monoclinic CmS2 in P21/m, monoclinic, -0.8% uniaxial strain parallel to [001] by DFT-PBEsol → d_max (Cm to first-shell neighbours) 2.887 angstrom, mean strain normal to the load axis 0.168 %